Simulation summary

* Cd5HgS2Te4 (space group P3m1), Bi substituting for Te (site 4 of 4), 1 in 12: PBE0 (remark: doubtful: a missing or small moment may come from starting with too little spin, or none) net magnetic moment of the simulation cell (spin only) 0.000 Bohr magnetons, largest on-site spin moment 0.000 Bohr magnetons
* MgIrZn (space group Imma, #74), gold substituting for iridium (Au_Ir), 8.33% Au substitution: r2SCAN meta-GGA DOS near E_F (about ±0.4 eV) 0.462 states/eV per atom
* Ta2Nb4As3P3 (space group Cm, #8), molybdenum substituting for niobium (Mo_Nb) (site 1 of 4), 1 out of 12: HISS DOS near E_F (about ±0.4 eV) 0.192 states/eV per atom
* Pt4PdCu4 (space group I4/mmm, #139), neutral copper vacancy (V_Cu), relative to the pure elements, supercell of 27 atoms: r2SCAN+D3(BJ)-ATM+SOC formation energy E_f 1.40 eV
* RuPtNi2Al4 (space group P4/mmm, #123), gold substituting for nickel (Au_Ni) (site 1 of 2), 1 out of 8: HSE06 hybrid DFT DOS near E_F (about ±0.4 eV) 0.286 states/eV per atom
* TiV5Mn4(110) (space group P4/mmm, #123), film 8.1 angstroms in thickness: HSEsol calculated E_g 0.00 eV
* CdSn7O8 (space group Pmm2, #25), ultrathin sheet, number of layers: 1: r2SCAN+rVV10 (remark: doubtful) E_vac − E_VBM 5.64 eV
* Lu3ScIn2F14 (space group Imm2, #44): r2SCAN meta-GGA density 5.563 g/cm3, average nearest-neighbor distance ⟨d_NN⟩ 2.202 Å, cell parameter a 6.817 Å, lattice parameter b 8.457 Å, lattice parameter c 11.03 Å, average distance from Sc to its 7 nearest neighbors 2.099 Å